PBEsol run on Mg2BC2 [I4/mmm] (remark: without LO-TO splitting) finished: top optical phonon = 1467 cm⁻¹
SCAN+rVV10 run on ordered Cs1.5Li1.5P [R-3m] finished: energy of formation = -0.57 eV per atom
PBEsol run on K2MgC2O6 [R-3m] finished: volume = 12.0 Å³ per atom
HSE06 run on Zn4SeS3Cl4 [P1] finished: theoretical band gap = 3.24 eV
PET-MAD-S 1.6+D3(BJ) (machine-learned potential) run on Ti2Pt2InSb [I-42d] finished: shear modulus (Hill average) = 52.85 GPa, Young's modulus (Hill average) = 140.4 GPa, elastic constant C11 = 196.6 GPa, elastic constant C12 = 107.9 GPa, elastic constant C13 = 105.7 GPa, elastic constant C33 = 193.1 GPa
r2SCAN run on La2SbTe [R3m] finished: density of states within about 0.2 eV of the Fermi level = 0.722 states/eV per atom, mean Fermi velocity = 3.022 10⁵ m/s, Drude plasma energy (mean over directions) = 2.629 eV, Drude plasma energy (in the basal plane) = 2.927 eV, Drude plasma energy (along c) = 1.898 eV, resistivity times mean free path, ρλ (mean over directions) = 24.40 10⁻¹⁶ Ω m²
PBEsol run on NaAlAsH [P6_3mc], +1% uniaxial strain parallel to [11-20] finished: volume = 18.5 Å³ per atom
mBEEF run on BaAuSi3 [I4mm] finished: density of states within about 0.2 eV of the Fermi level = 0.222 states/eV per atom